Simulation summary

According to DFT (r2SCAN), trigonal Cu2CeP2 (No. 164) (temperature: 600, carriers: holes, doping: 21) has a POP share of the total hole scattering rate at 600 K (pure crystal) of 77 %, a DP constant for holes of 1.1 eV, an optical dielectric constant (AMSET input) of 29.3, an AMSET input static dielectric constant ε0 of 37.9 and a polar phonon effective energy ħω_eff of 29 meV.